Calculated properties

An ordered monolayer of the aminosilane C12H29NSi (O-H* + R-SiMe2(NMe2) → O-SiMe2R* + HNMe2, R = octyl) on (0001)-oriented α-Al2O3 with a hydroxylated surface (15.3 bridging OH sites/nm²) (2-molecule cell, 2.56 molecules/nm²) was studied in rev-vdW-DF2 (remark: this kind of calculation missed its lab check; such tilts were far too large), where its tail tilt ⟨θ⟩ from the surface normal equals 36 deg.